First-principles data

With r2SCAN+U, we obtain for Ce2CsCl6 in No. 162 a minimum Ce–Cl interatomic distance of 2.86 angstrom and a minimum Cs–Cl interatomic distance of 3.52 angstrom.
Calculations on Cs3Ag2YF9 in P-3m1 with r2SCAN yield a minimum Y–F interatomic distance of 2.17 angstrom, a minimum Ag–F interatomic distance of 2.26 angstrom and a minimum Cs–F interatomic distance of 3.07 angstrom.